First-principles data

According to r2SCAN+rVV10, the band of the O-H stretch of weakly hydrogen-bonded OH bonded to Si (the higher in wavenumber of 2 such; one mode per cell) at the reacting site after the step O-MoOCl3* + NH3 → O-MoOCl2(NH2)* + HCl (earlier: MoOCl4 binds at O-H and loses Cl as HCl) on (101) surface of α-cristobalite SiO2 with 4.9 Q³ silanols/nm² (computational cell 1.6 nm² in area) (remark: the product may have lower forms) has a mean length of the stretching bonds of 0.964 Å, a Cartesian force constant between the bond's two atoms (along the bond) of 49.1 eV/Å² and a hydrogen-bond length from H to O of 2.60 Å.